## orthorhombic Sr3MgRh3 [Cmcm]
DFT-r2SCAN results
number of electrons in occupied 4d states per Rh atom: 8.9
barycentre of the filled part of the Rh 4d band referenced to the Fermi energy: -1.68 eV

## rhombohedral SrZrP2 [R3m]
DFT-r2SCAN results
number of electrons in occupied 4d states per Zr atom: 2.7
number of electrons in occupied 3p states per P atom: 4.3
barycentre of the filled part of the P 3p band referenced to the Fermi energy: -2.34 eV

## monoclinic MgV3O8 [C2/c]
r²SCAN+U results
number of electrons in occupied 3d states per V atom: 2.9
mean energy of the filled vanadium 3d states measured from the valence band edge: -4.39 eV
number of electrons in occupied 2p states per O atom: 4.8
mean energy of the filled oxygen 2p states measured from the valence band edge: -3.73 eV

## tetragonal Sr2Rh4Sn3Bi [P-4m2]
DFT-r2SCAN results
number of electrons in occupied 4d states per Rh atom: 8.6
barycentre of the filled part of the Rh 4d band referenced to the Fermi energy: -2.35 eV
number of electrons in occupied 5s states per Sn atom: 1.5
barycentre of the filled part of the Sn 5s band referenced to the Fermi energy: -7.84 eV
number of electrons in occupied 5p states per Sn atom: 2.8
barycentre of the filled part of the Sn 5p band referenced to the Fermi energy: -3.04 eV

## orthorhombic KSn3As3 [Pnma]
r²SCAN+rVV10 results
number of electrons in occupied 3p states per K atom: 6.0
mean energy of the filled potassium 3p states measured from the valence band edge: -14.90 eV
number of electrons in occupied 5s states per Sn atom: 1.5
mean energy of the filled tin 5s states measured from the valence band edge: -7.25 eV
number of electrons in occupied 5p states per Sn atom: 2.3
number of electrons in occupied 4s states per As atom: 1.7

## monoclinic SnPO4 [P21/c]
DFT-r2SCAN results
number of electrons in occupied 2p states per O atom: 5.0
mean energy of the filled oxygen 2p states measured from the valence band edge: -3.53 eV

## Ca3RuO6 [P21/c]
DFT-r2SCAN results
number of electrons in occupied 4d states per Ru atom: 5.4
barycentre of the filled part of the Ru 4d band referenced to the Fermi energy: -4.85 eV
number of electrons in occupied 2p states per O atom: 5.1
barycentre of the filled part of the O 2p band referenced to the Fermi energy: -2.51 eV

## Y3PdAl3 [C2/m]
DFT-r2SCAN results
number of electrons in occupied 4d states per Y atom: 2.0
barycentre of the filled part of the Y 4d band referenced to the Fermi energy: -1.53 eV
number of electrons in occupied 4d states per Pd atom: 9.3
barycentre of the filled part of the Pd 4d band referenced to the Fermi energy: -3.54 eV
number of electrons in occupied 3p states per Al atom: 2.4
barycentre of the filled part of the Al 3p band referenced to the Fermi energy: -1.88 eV